DFT results

We ran r2SCAN meta-GGA on Li6Pt7Al16 (space group R-3m, #166) and found that its formation energy from the elements is -0.78 eV/atom.